DFT results

1. PdP2 [C2/c]: r²SCAN volume 16.9 Å³ per atom
2. YBi₃O₆ [I-42m]: r2SCAN+U volume 16.9 Å³ per atom